DFT results

Nb<sub>3</sub>TaTi<sub>4</sub> (P4/mmm, no. 123), on the lattice of Nb3TaMo4; MS-PBEl; density of states within about 0.2 eV of the Fermi level: 1.848 states/eV per atom
UCuSb (P6<sub>3</sub>/mmc, no. 194); PBEsol (remark: doubtful: this method may have relaxed the cell to another structure than the given one); density of states within about 0.2 eV of the Fermi level: 1.347 states/eV per atom
V2CO (P63/mmc); MS-B86bl; density of states within about 0.2 eV of the Fermi level: 0.539 states/eV per atom
PdHgIn4 (P4/mmm); LDA; density of states within about 0.2 eV of the Fermi level: 0.340 states/eV per atom; shear modulus (Hill average): 21.19 GPa; Young's modulus (Hill average): 57.84 GPa; elastic constant C11: 102.8 GPa; elastic constant C12: 58.89 GPa; elastic constant C13: 58.49 GPa
Ti2Mn2Pd2AlGe (P-4m2); r²SCAN; density of states within about 0.2 eV of the Fermi level: 0.600 states/eV per atom; shear modulus (Hill average): 62.90 GPa; Young's modulus (Hill average): 169.8 GPa; elastic constant C11: 301.6 GPa; elastic constant C12: 91.07 GPa; elastic constant C13: 170.1 GPa
CaTiIrAl (P4/nmm), -1.5% biaxial strain in the (110) plane; HSE06 (remark: doubtful: the average over energy may be far from the value at the Fermi level itself, and can even change the other way); density of states within about 0.2 eV of the Fermi level: 0.080 states/eV per atom
Ni<sub>4</sub>Cu<sub>3</sub>Zn (I4/mmm, no. 139); MGGAC (remark: doubtful: the average over energy may be far from the value at the Fermi level itself, and can even change the other way); density of states within about 0.2 eV of the Fermi level: 1.092 states/eV per atom
ScFe<sub>2</sub>AlO<sub>6</sub> (P4/mmm, no. 123); r²SCAN; density of states within about 0.2 eV of the Fermi level: 0.359 states/eV per atom; spin polarisation near the Fermi level: -29.64 %; largest spin moment on one atom: 3.051 μB
Ti<sub>3</sub>Sn (Pm-3m, no. 221), +3.38% shear strain between [110] and [001]; OFR2; density of states within about 0.2 eV of the Fermi level: 1.335 states/eV per atom; energy relative to the unstrained cell: 6.101 meV/atom; shear stress: 3.253 GPa
Sn<sub>3</sub>Cd<sub>2</sub>SeTe<sub>4</sub> (R3m, no. 160), on the lattice of Sn3Zn2SeTe4; PBEsol; density of states within about 0.2 eV of the Fermi level: 0.115 states/eV per atom
Rh<sub>3</sub>PtCu<sub>4</sub> (P2/m, no. 10); r²SCAN; density of states within about 0.2 eV of the Fermi level: 0.802 states/eV per atom
Au6InSb (I4/mmm); LDA; density of states within about 0.2 eV of the Fermi level: 0.295 states/eV per atom